crystal	symmetry	method	average distance from the Ir site to its 14 nearest neighbors [Å]
Al₅Co₂MnPtIr	Pm, monoclinic	PBEsol	2.719